DFT results

crystal  case  method  result  experiment
ZrSi  slab model of the (010) surface, about 8 Å thick  GGA-PBEsol  density of states within about 0.2 eV of the Fermi energy 0.477 states/eV per atom  -
rutile SnO2(001) surface  8.0 Å film  r2SCAN meta-GGA  electron affinity (EA) 5.63 eV  SnO2 (P42/mnm): electron affinity = 4.8 eV